Computed values

Zr-segregated Ru(0001)/TaN(0001) coincidence interface, with TaN in the WC prototype and Ta-terminated, ground-state solute site, one solute per 1.01 nm² of interface, lattice-matched at 16:13 surface cells with a 13.9° twist, TaN strained by 2.2% and 2.2% / r²SCAN (remark: an idealized interface, with no sites tried inside the TaN) / smallest Zr-Ru spacing around the Zr solute: 2.66 Å / Zr solute charge from Bader analysis: 1.60 e / Hirshfeld magnetic moment on the Zr solute atom: 0.00 μ_B / Voronoi atomic volume of segregated Zr: 14.8 Å^3
Zr at the coincidence-lattice interface between Ru(0001) and Al-terminated α-Al2O3(0001), ground-state solute site, one solute per 0.76 nm² of interface, lattice-matched at 3:1 surface cells with a 30° twist, Al2O3 strained by -1.6% and -1.6% / r²SCAN (remark: an idealized interface, with no sites tried inside the Al2O3; a lower structure may exist; a lower, rearranged form isn't counted) / smallest Zr-Ru spacing around the Zr solute: 2.66 Å / Zr solute charge from Bader analysis: 1.61 e / Voronoi atomic volume of segregated Zr: 14.5 Å^3